First-principles data

## SrHfO3 (Pnma), Nb on Hf's site
DD-RSH-CAM results
zero-phonon line (ZPL) for hole capture at q = 0: 4.83 eV
structural relaxation energy after a defect of charge 0 captures a hole: 1.12 eV
average vibrational quantum for hole capture by a center of charge 0: 86 meV
S (Huang–Rhys, lower bound) for h⁺ capture at q = 0: 13.1
classical NMP hole-capture barrier (initial charge state 0): 3.06 eV
peak photon energy emitted if hole capture by the 0 charge state is radiative: 3.71 eV

## MoS2 (P63/mmc, #194), interstitial Br (Br_i) diffusion, bulk 2H, -1 charge state
r²SCAN results
remark: r2SCAN's barrier changed by -0.31 eV from the smaller supercell to the larger, so it may not be converged in the cell's size
migration energy barrier Em parallel to the (0 0 1) plane: 1.01 eV